Q: What does PBEsol give for MgS4Ta2 in Imm2 (at p = 12 GPa)?
A: The cell volume per atom is 16 Å3/atom.

Q: What does rVV10 give for GeSeTe in Immm?
A: The cell volume per atom is 31 Å3/atom.